First-principles data

Task: estimate the MACE-MPA-0 (machine-learned potential) result for a neutral Li vacancy (next to 4 N) in Li6FeNiN4 [I222] (24-atom cell, from the pure elements).
Answer: formation enthalpy 0.70 eV

Task: estimate the DFT (PBEsol) result for a neutral C vacancy (site 1 of 3) in GeSi3C3Sn [P3m1] (under -1.5% of biaxial strain in the (0001) plane (on the ordered crystal's own axes), 32-atom cell, from the pure elements).
Answer: formation enthalpy -1.43 eV